Computed values

[PET-OMAD-S (machine-learned potential)] tetragonal LiAgIn2Te4 (I-4, tetragonal): formation energy = -0.40 eV/atom
[r2SCAN] CsKCdSe2 (P-4m2): formation energy = -0.80 eV/atom
[PBE+D3(BJ)] cubic CuIn (Pm-3m, cubic) (remark: doubtful: it includes the strain energy of another functional's geometry): formation energy = 0.18 eV/atom
[PBE+D3(BJ)] monoclinic GaB4P5 (Cm, monoclinic): formation energy = -0.35 eV/atom
[r2SCAN] Sr3LaSi8 (R32): formation energy = -0.44 eV/atom
[PET-OMat-S (machine-learned potential)] Si2GeSn (P3m1): formation energy = 0.14 eV/atom
[LDA] rhombohedral CoNiSi2As2 (R3m, rhombohedral): formation energy = -0.18 eV/atom
[PBEsol] orthorhombic Cs2Pb2Cl3I3 (Pmm2, orthorhombic) (remark: doubtful: it includes the strain energy of another functional's geometry): formation energy = -1.48 eV/atom
[vdW-DF-cx] SnSi4C3Ge2 (P3m1) (remark: doubtful: it includes the strain energy of another functional's geometry): formation energy = 0.11 eV/atom
[MACE-MPA-0 (machine-learned potential)] trigonal NiPtS2 (P-3m1, trigonal): formation energy = -0.10 eV/atom
[PET-OMat-S (machine-learned potential)] tetragonal CsSrAl7Ge (P4mm, tetragonal): formation energy = -0.07 eV/atom
[r2SCAN] L12 NbIr3 (remark: doubtful: it includes the strain energy of another functional's geometry): formation energy = -0.67 eV/atom
[r2SCAN] HfCo2NiSi4 (Pm) (remark: doubtful: it includes the strain energy of another functional's geometry): formation energy = -0.27 eV/atom
[PBEsol] LaScTiBiO6 (Pm): formation energy = -2.85 eV/atom
[PBEsol] Ru2Ni (Fm-3m): formation energy = 0.83 eV/atom
[PET-MAD-S 1.6 (machine-learned potential)] rhombohedral Zr2Si3CGe4 (R3m, rhombohedral): formation energy = 0.24 eV/atom
[r2SCAN] rhombohedral Li2TaNbO6 (R3, rhombohedral), R3 order with 77% unlike pairs (remark: doubtful: it includes the strain energy of another functional's geometry): formation energy = -2.86 eV/atom
[PBEsol] Ag2HgSi (F-43m): formation energy = 0.29 eV/atom
[PBEsol] trigonal Sb3AlN3As (P3m1, trigonal): formation energy = 0.09 eV/atom
[SCAN] monoclinic In4Te2SeS (Cm, monoclinic) (remark: doubtful: it includes the strain energy of another functional's geometry): formation energy = -0.53 eV/atom
[PBE+rVV10L] orthorhombic Ti4CoAl7 (Imm2, orthorhombic) (remark: doubtful: it includes the strain energy of another functional's geometry): formation energy = -0.41 eV/atom
[MACE-MPA-0 (machine-learned potential)] tetragonal RuNiCuAl (P4mm, tetragonal): formation energy = -0.09 eV/atom
[PBE] orthorhombic Cs2Au2I3Cl3 (Fmm2, orthorhombic): formation energy = -0.95 eV/atom
[PET-OMat-S (machine-learned potential)] In4NPAs2 (R3m): formation energy = -0.02 eV/atom
[LDA] L11 NiCu: formation energy = 0.00 eV/atom
[r2SCAN+SOC] TaGeSi (Fdd2) (remark: doubtful: it includes the strain energy of another functional's geometry): formation energy = -0.25 eV/atom
[PBEsol] monoclinic LuSbP (C2, monoclinic): formation energy = -0.77 eV/atom
[PBE] monoclinic CdAl2SnSb4 (Cm, monoclinic) (remark: doubtful: it includes the strain energy of another functional's geometry): formation energy = -0.06 eV/atom
[WC] monoclinic La3LuO6 (Cm, monoclinic) (remark: doubtful: it includes the strain energy of another functional's geometry): formation energy = -3.48 eV/atom
[PBE] orthorhombic Nb4AsP3 (Pmm2, orthorhombic) (remark: doubtful: it includes the strain energy of another functional's geometry): formation energy = -0.93 eV/atom
[PBEsol] MnFe2Ni9 (Cmmm): formation energy = -0.09 eV/atom
[SevenNet-l3i5 (machine-learned potential)] CaOsO3 (I4/mcm): formation energy = -1.69 eV/atom